Simulation summary

Formula; Space group; Case; Functional; avg. E_bind per interstitial Li atom [eV]; Mean lithium intercalation potential [V]; Relative volume change on filling with lithium [%]; Number of Li atoms inserted per formula unit; Energy of the Li-filled structure relative to competing phases [meV per atom]
Ta2NbO8; C2/m; element: Li; r²SCAN; 4.05; 4.05; -5.4; 1; 36